DFT results

Q: What does DFT (r2SCAN) give for Ga3B2NSb4 (R3m)?
A: The near-Fermi-level density of states (DOS, window half-width ≈ 0.2 eV) is 0.141 states/eV per atom.

Q: What does DFT (PBEsol) give for CsCaN3O6 (#146)?
A: The static εr is 5.7.